Simulation summary

## methylated amorphous SiO2 (a model of SiOCH), with 2.8 Si-CH3 and 1.4 OH per nm², carrying the product of O-H* + Ru(dmbd)(CO)3 → O-Ru(CO)3(dmbd·H)*, reaction Ru(CO)3(dmbd·H)* + H2 → RuH(CO)3* + dmbd·H2, 1.45 nm² slab cell, gas phase at 10 Pa
transition-state theory on optB88-vdW//r2SCAN+rVV10 results
remark: not checked against measurements; a higher saddle may lie on the way; one patch of a glass that a learned potential made; the slab may have a lower form
Arrhenius activation energy at 250 °C, relative to the adsorbed state: 1.06 eV
log k (base 10, k in s⁻¹) for the surface reaction from the adsorbed state at 250 °C: 1.3
log10(k_rev/s⁻¹) at 250 °C: 4.5
base-10 logarithm of the reactive sticking coefficient, 250 °C: -11.2

## amorphous Si3N4 with 4.3 NH2 and 4.3 NH per nm², reaction C3H7Cl2Si* + H2O → C3H8Cl2OSi + H* at a full inhibitor layer of trichloro(propyl)silane (bound by Si(nPr)Cl3 + H* → SiC3H7Cl2* + HCl; 2.6 per nm²), 1.16 nm² cell, gas at 10 Pa
transition-state theory on rev-vdW-DF2//r2SCAN+rVV10 results
remark: r2SCAN+rVV10 missed its lab check on layers' densities and losses; a higher saddle may lie on the way; its edge-sharing tetrahedra may be unusually reactive; one patch of a glass that a learned potential made; the slab has a lower form
Arrhenius activation energy at 250 °C, relative to the adsorbed state: 1.00 eV
log k (base 10, k in s⁻¹) for the surface reaction from the adsorbed state at 250 °C: 1.5
log10(k_rev/s⁻¹) at 250 °C: -1.1
base-10 logarithm of the reactive sticking coefficient, 250 °C: -11.6

## bare W(110), reaction HfCp(OMe)3 → C8H13HfO3* + H* (by C-H scission; HfCp(OMe)3 = (cyclopentadienyl)trimethoxohafnium) at a full inhibitor layer of aniline (bound by aniline → C6H6N* + ½ H2; 2.0 per nm²), 1.48 nm² cell, gas at 10 Pa
transition-state theory on optB88-vdW//r2SCAN+rVV10 results
remark: not checked against measurements; with estimated vibrations
Arrhenius activation energy at 250 °C, relative to the adsorbed state: 0.45 eV
log k (base 10, k in s⁻¹) for the surface reaction from the adsorbed state at 250 °C: 2.7
log10(k_rev/s⁻¹) at 250 °C: 5.8
base-10 logarithm of the reactive sticking coefficient, 250 °C: -5.3

## a-Al2O3 slab with 7.2 surface OH per nm², reaction [C8H17S]* + MoO2Cl2 → Cl* + [C8H17S]MoO2Cl at a full inhibitor layer of 1-octanethiol (bound by OctSH + OH* → C8H17S* + H2O; 4.5 per nm²), less one molecule per cell,, 1.11 nm² slab cell, gas phase at 10 Pa
transition-state theory on rev-vdW-DF2//r2SCAN+rVV10 results
remark: not checked against measurements; from a constrained structure, not a true saddle; one patch of a glass that a learned potential made; the slab has a lower form; the true top may be higher; with estimated vibrations
Arrhenius activation energy at 400 °C, relative to the adsorbed state: 0.49 eV
log k (base 10, k in s⁻¹) for the surface reaction from the adsorbed state at 400 °C: 9.5
log10(k_rev/s⁻¹) at 400 °C: 9.9
base-10 logarithm of the reactive sticking coefficient, 400 °C: -3.5